DFT results

| compound | space group | case | theory | lowest zone-center optical phonon frequency (negative if imaginary) [1/cm] |
|---|---|---|---|---|
| B11 TiAu | - | - | vdW-DF3-opt2 | 100.2 |
| cubic MgZrIrCo | F-43m | +3% biaxial strain in the (110) plane | r2SCAN | 155.3 |